Task: estimate the HSE result for Mg on the Ca site (7-fold site) in Ir3Ca5O12 (space group P-62m) (1-in-10 replacement).
Answer: density of states within about 0.4 eV of the Fermi energy 0.298 states/eV per atom

Q: What does r²SCAN give for a neutral vacancy on the Ti sublattice (site 1 of 2) in Mn4VTi3 (space group P4/mmm) (calculated in a cell of 32 atoms) (remark: doubtful)?
A: The density of states within about 0.4 eV of the Fermi energy is 0.741 states/eV per atom, the spin polarization near E_F is -62.50 %, the net magnetic moment of the simulation cell (spin only) is 13.53 Bohr magnetons and the maximum site-projected spin moment is 2.183 Bohr magnetons.

Task: estimate the MS-B86bl result for ordered ScSe0.75S0.25 (space group Cmmm).
Answer: density of states within about 0.4 eV of the Fermi energy 0.489 states/eV per atom

Task: estimate the r2SCAN+rVV10 result for a neutral vacancy on the Sr sublattice in Cr2SrAs2 (space group I4/mmm) (calculated in a cell of 25 atoms) (remark: not the ground state).
Answer: density of states within about 0.4 eV of the Fermi energy 0.526 states/eV per atom, spin polarization near E_F -10.70 %, net magnetic moment of the simulation cell (spin only) 29.31 Bohr magnetons and maximum site-projected spin moment 2.881 Bohr magnetons

Q: What does GAM give for MoTaN (space group P4/nmm)?
A: The density of states within about 0.4 eV of the Fermi energy is 0.279 states/eV per atom.

Q: What does AM05 give for Sb on the Se site (3-fold site) in MnTi4Se8 (space group R-3m) (1-in-16 replacement)?
A: The density of states within about 0.4 eV of the Fermi energy is 0.561 states/eV per atom, the spin polarization near E_F is -0.73 %, the net magnetic moment of the simulation cell (spin only) is 8.801 Bohr magnetons and the maximum site-projected spin moment is 3.971 Bohr magnetons.

Q: What does r²SCAN give for a neutral Co-on-Nb antisite in NbCo2Cu (space group Fm-3m) (32-atom cell) (remark: doubtful)?
A: The density of states within about 0.4 eV of the Fermi energy is 0.697 states/eV per atom, the spin polarization near E_F is -7.76 %, the net magnetic moment of the simulation cell (spin only) is 2.921 Bohr magnetons and the maximum site-projected spin moment is 2.164 Bohr magnetons.

Task: estimate the HSE result for substitutional Be in Pt (space group I4/mmm) (1-in-36 replacement).
Answer: density of states within about 0.4 eV of the Fermi energy 1.053 states/eV per atom

Task: estimate the OFR2 result for GaZnCuY3Mg3 (space group P3).
Answer: density of states within about 0.4 eV of the Fermi energy 0.743 states/eV per atom

Q: What does r²SCAN give for Ca6AuZn5 (space group C2/m)?
A: The density of states within about 0.4 eV of the Fermi energy is 0.630 states/eV per atom.

Q: What does MVS give for a neutral Nb antisite on the Al site (8-fold site) in Al3Co2Nb (space group P4/mmm) (calculated in a cell of 24 atoms)?
A: The density of states within about 0.4 eV of the Fermi energy is 0.530 states/eV per atom.

Task: estimate the TM result for Ta4B3Sn (space group P63/mmc).
Answer: density of states within about 0.4 eV of the Fermi energy 0.257 states/eV per atom